Calculated properties

formula  symmetry  case  method  result
InGaO₃  Pnma  -  r2SCAN+rVV10  E_form -2.02 eV per atom
InGaAl₂N₄  Cm  -1% biaxial strain in the (001) plane  PBEsol  hole eff. mass (directional harmonic avg.) 0.553 m₀; energy difference ΔE with respect to the unstrained lattice 2.492 meV/atom; average in-plane normal stress (+ tensile, − compressive) -3.276 GPa